First-principles data

Task: estimate the WC result for a 2D sheet of Mo₂SeTe₃ (P2/m, No. 10) (thickness 1 layer) (remark: doubtful).
Answer: E_vac − E_VBM 4.93 eV